Computed values

| Formula | Space group | Theory | Shear elastic modulus [GPa] | Tensile modulus [GPa] |
|---|---|---|---|---|
| hexagonal GaIrLi | P63/mmc, no. 194 | DFT (r2SCAN) | 76 | 196 |
| hexagonal InTi2N | P63/mmc, no. 194 | r2SCAN+rVV10 | 101 | 250 |
| tetragonal mercuric oxide (HgO) | I4/mmm, no. 139 | DFT (r2SCAN) | 12 | 36 |
| trigonal Cu3RbO2 | P-3m1, no. 164 | DFT (r2SCAN) | 9 | 24 |